First-principles data

formula, space group, system, theory, remark, result
reaction ZrCp2Cl2(g) + Si2H6(g) → ZrSi2(s) + 2 CpH(g) + H2(g) + 2 HCl(g), -, -, r2SCAN+rVV10//rev-vdW-DF2, "this method missed its lab check, putting depositions too far uphill", electronic reaction energy 3.36 eV; reaction free energy with each gas at 1 bar (200 °C) 1.48 eV; reaction free energy with each gas at 1 bar (300 °C) 1.10 eV; reaction free energy with each gas at 1 bar (400 °C) 0.73 eV
amorphous oxide of Ga and Zn in the atomic ratio 2:1, -, "Zn atom (bonded to 4 O; 3.25 Å from the defect) at interstitial H (charge +1; as a hydroxyl; nearest metals Ga at 2.5 Å, Zn at 2.6 Å, Ga at 3.2 Å, Zn at 3.3 Å and Ga at 3.3 Å)", r2SCAN, "not checked against measurements; a learned potential made the glass; includes a lasting rearrangement of the glass; without the cell's charged background, about 0.2 eV higher per unit of positive charge; with the core hole its sign may differ", initial-state Zn 1s binding-energy shift (relative to its element's mean in the defect-free film) 0.28 eV; initial-state Zn 1s binding-energy shift (relative to the same atom without the defect) -0.15 eV
theta-Al2O3, C2/m, "Mg on Al's site next to N on O's site, in its lowest form at each charge", r2SCAN, the supercell may bias an open shell's anisotropy; not checked against measurements, "slope of the formation energy with tensile biaxial strain in the (001) plane (charge +1, Fermi level at the valence band top) -126 meV/%; slope of the formation energy with tensile strain under uniaxial stress along [100] (charge +1, Fermi level at the valence band top) 33 meV/%"
amorphous oxide of In and Zn in the atomic ratio 5:1, -, "In atom (neighbours O at 2.12, 2.14, 2.16, 2.17, 2.19 and 2.28 Å; nearest metal In at 3.13 Å; 2.7 Å from the defect) at interstitial H (charge +1; as a hydroxyl; nearest metals In at 2.6 Å, In at 2.7 Å, In at 2.7 Å, In at 2.8 Å and In at 2.8 Å)", LAK on r2SCAN geometries, "such values missed their lab check, which had only other elements; a learned potential made the glass", quadrupole coupling C_Q of ¹¹⁵In -109 MHz; field-gradient asymmetry η 0.77
Si₂N₂O in non-crystalline form, -, "reaction Si-O + CH3OH → Si-OCH3 + H-O of one molecule with one Si-O bond, minimum encountered when sampling such bonds", r2SCAN+rVV10, "barely checked against measurements; a learned potential made the glass; probably about 0.2 eV too low, to judge by coupled cluster on molecules; the attacked bond doesn't fully break", transition-state energy (relative to the free gas and the empty glass) -0.12 eV
polar orthorhombic (Pca21) ZrO₂ with La on 6.25% of the cation sites and compensating vacancies on 1.56% of the O sites, -, "uniform cation-plane-crossing switching path through Pbcm (oxygen crosses), (111) film, ε_biax = +1%, one quasirandom Zr₃₀La₂O₆₃ cell", r2SCAN+rVV10, not checked against measurements, "switching barrier 129.4 meV per formula unit; energy of the reversed state relative to the start, with the dopants left in place 2.7 meV per formula unit; spontaneous polarization (half the charge switched along c) 67.0 μC/cm²; spontaneous polarization (normal to the film) 38.5 μC/cm²"
clean MgO(100) surface, -, "recoil ejection of Mg from the surface, kick 50° from the outward normal at a random open azimuth to the Mg atom with 5 Mg-O bonds to the surface, 0.04 Å below the highest atom, 1.41 nm² cell at 0 K, single trajectory after a 18.21 eV recoil", r2SCAN molecular dynamics, -, magnetic moment within the Mg's atomic spheres (at 60.93 fs) 0.16 μB; magnetic moment within the Mg's atomic spheres (at 80.39 fs) 0.10 μB; magnetic moment within the Mg's atomic spheres (at 106.52 fs) 0.08 μB
ZnTe, F-43m, "In on Zn's site, charge +1, no free-carrier scattering, 1e20 defects/cm³", PBEsol (partly with r2SCAN force constants) + T-matrix and Boltzmann transport, the same calculation in r2SCAN missed its lab check on dopants that give free carriers; the defect's scattering is probably a little low; the change in the bonds probably reaches beyond the atoms calculated, lattice thermal conductivity at 200 K 27.5 W/(m K); lattice thermal conductivity at 400 K 13.0 W/(m K); lattice thermal conductivity at 600 K 7.87 W/(m K)
"CH₃* on CO-precovered Mo(110), 12.5 CO nm⁻²", -, slab cell with a surface area of 1.12 nm², optB88-vdW//rev-vdW-DF2, the same calculation in rev-vdW-DF2 missed its lab check on clean surfaces, adsorption energy (negative if bound) -1.21 eV; change in adsorption energy from the clean surface (positive if weaker) 1.37 eV
2H-MoTe2 (P63/mmc) with Sb on 2.08% of the Te sites (5.4×10²⁰ cm⁻³), -, "bulk layered crystal, periodic array of neutral dopants, at the undoped r2SCAN+rVV10 lattice, no spin-orbit coupling", TASK on r2SCAN+rVV10 geometries, the same calculation in HSE06 missed its lab check, calculated change in the band gap on doping (between the host-like band edges) -0.057 eV
otherwise unpassivated InAs(110) surface, -, "reaction CH3* + H* → CH4(g) (recombinative desorption) at two top atoms that face each other across a trough (In-CH3 and As-H), in-plane supercell area 1.57 nm²", ωB97M-V//r2SCAN+rVV10, not checked against measurements, "reaction energy (to the separated products) -0.77 eV; reaction energy (to the adsorbed products, before desorption) -1.00 eV; desorption energy of the gaseous product 0.23 eV"
amorphous oxide of In and Ga in the atomic ratio 1:5, -, "O atom (bonded to 3 Ga; 2.23 Å from the defect) at an O vacancy holding one H (charge -1; as H on metal; the missing O was bonded to 1 In and 2 Ga; nearest metals Ga at 1.6 Å, In at 1.7 Å, Ga at 2.2 Å, Ga at 3.3 Å and In at 3.4 Å)", LAK on r2SCAN geometries, "such values missed their lab check; a learned potential made the glass; metals trap two of the electrons, and in HSE06 such forms are almost never as stable as charge +1; includes a lasting rearrangement of the glass", quadrupole coupling C_Q of ¹⁷O 4.44 MHz
reaction Si3H8* → SiH3SiH2* + SiH3* on Si-terminated PtSi(011) (axes b < a < c) precovered with 3.8 CH3 per nm², -, slab cell with a surface area of 1.58 nm², harmonic transition-state theory on RPBE//rev-vdW-DF2, "the reactant is unbound in this method, so this means little", log10 of the forward rate constant in s⁻¹ (200 °C) 2.1; log10 of the forward rate constant in s⁻¹ (300 °C) 3.8; log10 of the forward rate constant in s⁻¹ (400 °C) 4.9
amorphous oxide of In and Zn in the atomic ratio 1:2, -, "Zn atom (bonded to 4 O; 3.53 Å from the defect) at two interstitial H from a split H2 (charge 0; as one H on metal and a hydroxyl; the metals nearest to either H are Zn at 1.6 Å, Zn at 2.4 Å, Zn at 2.4 Å, Zn at 2.5 Å and In at 2.6 Å)", r2SCAN, not checked against measurements; a learned potential made the glass; with the core hole its sign may differ, initial-state Zn 1s binding-energy shift (relative to its element's mean in the defect-free film) -0.09 eV; initial-state Zn 1s binding-energy shift (relative to the same atom without the defect) -0.01 eV
amorphous In-Ga-Zn oxide (In:Ga:Zn = 4:1:1), -, "O atom (bonded to 2 In, 1 Ga and 1 Zn; 3.36 Å from the defect) at an O vacancy holding one H (charge +1; as H on metal; the missing O was bonded to 2 In, 1 Ga and 1 Zn; nearest metals Ga at 1.9 Å, In at 2.3 Å, Zn at 2.5 Å, In at 2.7 Å and In at 3.9 Å)", LAK on r2SCAN geometries, "such values missed their lab check; a learned potential made the glass; the sign means little, as η is near 1", quadrupole coupling C_Q of ¹⁷O -1.58 MHz
alpha-quartz germania, P3₁21, "interstitial zirconium diffusion, path: the lowest for long-range travel along one line, charge +2", r2SCAN, not checked against measurements, lowest principal value of the saddle's elastic dipole less the ground state's orientation average (positive if it expands the crystal) -4.5 eV; middle principal value of the saddle's elastic dipole less the ground state's orientation average (positive if it expands the crystal) 1.9 eV; highest principal value of the saddle's elastic dipole less the ground state's orientation average (positive if it expands the crystal) 5.5 eV
monoclinic HfO2, P21/c, "F on O's site next to Zr on Hf's site, charge -1, on the O site with 3 Hf at 2.04 to 2.14 Å, atom: F with 2 Hf at 2.15 to 2.24 Å, 1 Zr at 2.26 Å and 6 O at 2.46 to 2.78 Å, part of the defect", r2SCAN ΔSCF, "such values missed their lab check, which had only other elements", core-level F 1s binding-energy shift (relative to F on O's site at charge +1) -0.76 eV; initial-state part of the F 1s shift (relative to F on O's site at charge +1) -0.65 eV; final-state (screening) part of the F 1s shift (relative to F on O's site at charge +1) -0.11 eV
the reaction Al(CH3)2Cl* → Al(CH3)2* + Cl* on Al-terminated RuAl(100) precovered with 16.7 O per nm², -, 1.07 nm² cell, rev-vdW-DF2, the layer has a lower arrangement that the search missed; the surface itself rearranges; counts from the reactant's rearranged layer, Al-Cl distance in the transition state (breaking bond) 3.10 Å; magnitude of the transition state's imaginary frequency (rigid slab) 91 cm-1; net Bader charge on the adsorbate in the transition state 0.07 e; zero-point correction to the forward barrier -0.01 eV
the reaction SiH3CH3* → CH3* + SiH3* on Si-terminated CoSi2(111) precovered with 6.3 CH2CHCH2 per nm², -, 1.12 nm² cell, harmonic transition-state theory on RPBE//rev-vdW-DF2, "the barrier may be too high, as the path starts above the reactants' lowest state; a structure isn't fully relaxed; the surface itself rearranges; the layer rearranges into a higher form than its reference, and a lower one may exist; the search may have missed a lower arrangement of the layer; the barrier may be too low, as DFT didn't follow the whole path", "log10 of the reaction probability per collision from the gas (300 °C, if the layer doesn't block it) -40.3"
La/P co-doped orthorhombic Pbcn HfO₂ with 3.12% La and 3.12% P on the cation sites, -, "unstressed, disorder represented by a single Hf₃₀LaPO₆₄ quasirandom cell", HSE06 on r2SCAN+rVV10 geometries, not checked against measurements, calculated band gap (counting any defect levels) 6.1 eV
alpha-quartz SiO2, P3221, "Hf on Si's site next to S on O's site, charge +1, spin 1/2, about C1 symmetry, nucleus: S with 1 Si at 2.13 Å and 1 Hf at 2.74 Å, part of the defect and with the most spin", r2SCAN on HSE06 geometries, -, quadrupole coupling eQVzz/h of ³³S -38.0 MHz; net spin on the atom (in its Voronoi cell) 0.852 electrons
tantalum disilicide, P6₂22, "free-standing [2-1-10] NW (diameter 1.18 nm), modeled as a periodic Ta₁₂Si₂₄ cell of 36 atoms", r2SCAN, "this method missed its lab check on elements' work functions; partly reconstructed from the ideal cut; magnetic here, unlike the bulk, perhaps spuriously", work function 4.39 eV
monoclinic zirconium dioxide, -, "substitutional tantalum on the zirconium site adjacent to substitutional magnesium on the zirconium site, charge -1, atom: Ta with 7 O at 1.95 to 2.26 Å, part of the defect", r2SCAN ΔSCF, "such values missed their lab check, which had only other elements; the frozen core may make Ta's shifts 10 to 20% too large", core-level Ta 4f binding-energy shift (relative to Ta on Zr's site at charge +1) -0.50 eV; initial-state part of the Ta 4f shift (relative to Ta on Zr's site at charge +1) -0.51 eV; final-state (screening) part of the Ta 4f shift (relative to Ta on Zr's site at charge +1) 0.01 eV
vapor-phase ligand metathesis of B(CH₃)₃ with GeH₄ giving BH(CH₃)₂ and GeH₃CH₃, -, -, PW6B95-D3(BJ)//ωB97X-D3(BJ), not checked against measurements, "activation enthalpy at 298 K (from separated reactants, singlet path) 132.3 kJ/mol"
w-AlN with 25% of the cation sites occupied by Mg and 25% by Hf (dopants in fully substituted c-axis columns), -, "mechanically free, Al₂₄Mg₁₂Hf₁₂N₄₈ cell, homogeneous polarity inversion along the layered hexagonal pathway", PBEsol, not checked against measurements, "switching barrier 30.3 meV per formula unit; energy of the reversed state relative to the start, with the dopants left in place -1.5 meV per formula unit; spontaneous polarization (half the charge switched along c) 89.8 μC/cm²"
wurtzite aluminum nitride, -, "substitutional carbon on the nitrogen site adjacent to substitutional carbon on the nitrogen site, charge +3, spin 1/2, about Cs symmetry, nucleus: Al with 3 N at 1.85 to 1.86 Å and 2 C at 2.05 to 2.30 Å, 2.05 Å from the atom with the most spin", DD-PBE0 on HSE06 geometries, the isotropic part lacks core polarization, isotropic ²⁷Al hyperfine coupling a 95.5 MHz; axial ²⁷Al hyperfine coupling b (A∥ = a + 2b) 9.10 MHz
unmodified aluminum (111), -, "ordered monolayer of the phosphonic acid C2H7O3P (R-PO(OH)2 → RPO3H* + ½ H2, R = ethyl), packing density 4.15 molecules/nm², 2 per supercell", r2SCAN+rVV10 on rev-vdW-DF2 geometries, not checked against measurements, work function of the uncoated surface 4.15 eV
Al on the Mo site at the tetragonal MoSi₂(110)/Ti(0001) coincidence interface, -, "one solute atom per 0.71 nm², with Ti strained 2.8% and 2.5% to fit a 4:9 surface-cell match at 0.1° rotation", r2SCAN, "not checked against measurements; an idealized interface, with no sites tried inside the Ti; the conductor would break within itself first", free-surface segregation energy from a substitutional site in bulk MoSi2 (negative if bound) (solute on the Ti fracture surface) -2.03 eV
zincite (zinc oxide), -, "substitutional silicon on the zinc site adjacent to substitutional nitrogen on the oxygen site, most stable geometry for each charge state", HSE06, not checked against measurements, "lowest principal value of the elastic dipole (positive if it expands the crystal) (charge +1, Fermi level at the valence band top) -3.4 eV; middle principal value of the elastic dipole (positive if it expands the crystal) (charge +1, Fermi level at the valence band top) -3.0 eV; highest principal value of the elastic dipole (positive if it expands the crystal) (charge +1, Fermi level at the valence band top) -2.9 eV"
a shorted capacitor of polar (Pca21) Hf0.5Zr0.5O2 (001) on Ti-ended TiN(111) and under Au(111), -, "8 cation planes thick, ordered alloy, rock-salt TiN and fcc Au strained to fit the film, abrupt single-domain model, polarization counted from cubic fluorite, polarized toward the top interface", spin-polarized r2SCAN+rVV10 on geometries relaxed without spin, the same calculation in HSE06 missed its lab check; an electrode reconstructed, electron barrier (interface that the polarization points away from) 1.31 eV; electron barrier (interface that the polarization points toward) 3.48 eV; hole barrier (interface that the polarization points away from) 3.40 eV; hole barrier (interface that the polarization points toward) 1.23 eV
Ge–Si bond oxidation in Ge(SiH₃)(OH)₂-SiH₃ (SiGe model cluster) by aqueous HO₂⁻, -, multistep oxidation in 1 M etchant with 2 extra explicit solvent waters, ωB97M-V/C-PCM//B3LYP-D4, this method missed its lab check; ωB97M-V's barriers for Ge and SiGe are far above those from measured etch rates, "Gibbs energy barrier at 25 °C (largest rise from the reactants or any minimum reached first, even off the path) 60.5 kJ/mol; log10 of the Eyring rate per bond in s⁻¹ (25 °C, 1 mol/L of etchant) 2.2"
"near-interfacial V_O defect containing 2 added F atoms, a-HfO₂ on a-InGa₃Zn₂O₈", -, 5.8 angstroms inside the HfO₂ (amorphous) from interface 1, HSE06, one site in one model; a lower structure may be missing; not checked against measurements, binding energy (positive if bound) relative to 2 separate atoms of interstitial F 4.0 Å into the amorphous HfO2 (Fermi level at the VBM of amorphous InGa3Zn2O8) 1.64 eV; binding energy (positive if bound) relative to 2 separate atoms of interstitial F 4.0 Å into the amorphous HfO2 (Fermi level at mid-gap of amorphous InGa3Zn2O8) 1.64 eV